* Zn2SnO4 (P4122) doped with 1.5×10^21 cm^-3 Ce on Zn sites (6.25% substitution), periodic array of neutral dopants, site beside 4 O, at the undoped r2SCAN lattice, a competing form, moved to the site beside 6 O, site symmetry 2: DFT (r2SCAN) (remark: not checked against measurements) relative energy with respect to the preferred configuration with site symmetry 2 0.85 eV, average distance from Ce to its nearest neighbors 2.326 Å, shortest distance from Ce to an atom in its first coordination shell 2.229 Å, d_max(Ce–NN) 2.433 Å, shift of Ce away from its nominal lattice site 0.23 Å, total spin moment per impurity 0.94 Bohr magnetons